Computed values

| Compound | Space group | Case | Functional | E$_{vac}$ − E$_{VBM}$ [eV] | experiment |
|---|---|---|---|---|---|
| BaIn$_2$Te$_4$(100) slab | I422 | slab thickness = 12.7 Å | r²SCAN | 5.7 | - |
| CuZnGaSe$_3$(010) slab | Cm | slab thickness = 7.9 Å | HISS | 6.2 | - |
| SnInS$_2$Br | P2$_1$/m | freestanding sheet, layer number N = 1 | rev-vdW-DF2 | 6.3 | - |
| TlPO$_3$(001) slab | P2$_1$/c | slab thickness = 18.1 Å | HSE12s | 7.6 | - |
| PbSnO$_3$(11-20) slab | R-3c | slab thickness = 8.7 Å | HISS | 6.7 | - |
| NaBaAgSnSe$_4$(100) slab | I-4 | slab thickness = 3.7 Å | mBEEF | 6.2 | - |
| K4InBr5 | I4/m | (001) surface, 13.1 Å film | HISS | 5.7 | - |
| MgCN2 | R-3m | (11-20) surface, 8.2 Å film | r²SCAN | 5.5 | - |
| GaAlSb$_2$(110) slab | I-42d | slab thickness = 13.0 Å | HISS+SOC | 5.1 | - |
| tetragonal CaCl$_2$(101) slab | - | slab thickness = 6.9 Å | mBEEF | 7.9 | - |
| TlGaSe$_2$(100) slab | I4/mcm | slab thickness = 8.0 Å | PBEsol | 5.8 | - |
| BaRuPtO6 | P312 | (11-20) surface, 5.3 Å film | r2SCAN+rVV10 | 6.1 | - |
| Na$_2$Cu$_2$ZrS$_4$(010) slab | C2/m | slab thickness = 5.5 Å | PBEsol | 3.7 | - |
| RbAlO$_2$(110) slab | I-42d | slab thickness = 15.8 Å | WC | 4.4 | - |
| tetragonal LaNbO$_4$(101) slab | - | slab thickness = 14.6 Å | r2SCAN+rVV10+SOC | 5.6 | - |
| PdZnF$_6$(11-20) slab | R-3 | slab thickness = 12.5 Å | HSE06 | 10.3 | - |
| Cs$_2$AgCuO$_4$(010) slab | Amm2 | slab thickness = 13.0 Å | HSE06 | 4.8 | - |
| MgCd$_2$O$_3$(010) slab | Cc | slab thickness = 5.2 Å | r²SCAN | 5.7 | - |
| CdI$_2$ | - | mercury-for-cadmium substitution in a sheet, 1 in every 16 substituted | r²SCAN | 6.7 | - |
| MoTe$_2$ | P-6m2 | freestanding sheet, 4-layer slab | HSE06 | 5.2 | MoTe2 (P63/mmc): ionisation energy = 4.9 eV ((0001) face, photoemission) |
| CdHgTe$_2$ | P2$_1$/c | freestanding sheet, 3-layer slab | HSE12 | 5.8 | - |
| Cu$_2$HfSe$_3$ | P2$_1$/m | freestanding sheet, layer number N = 1 | r2SCAN+D3(BJ) | 4.9 | - |
| GeTe$_2$(110) slab | I-42d | slab thickness = 20.5 Å | SCAN+rVV10 | 5.0 | - |
| CdSbO$_2$Cl(010) slab | P2$_1$/m | slab thickness = 12.0 Å | LDA | 6.1 | - |